Simulation summary

## isolated slab with 8 metal-atom layers built from bulk ferroelectric Pca21 Hf0.5Zr0.5O2 in the (101) orientation, polar axis c, Hf and Zr in alternate planes, with 1 HCl taken up on each face per 37 Å² cell
r2SCAN+rVV10 results
remark: not checked against measurements; it may have no barrier to the lower form; sensitive to the arrangement of H; only metastable; the k-mesh can miss a band edge
electron affinity of the P+ face measured from the bulk EC: 2.63 eV
depth of the bulk conduction band minimum below the vacuum level of the negative polar face: 4.56 eV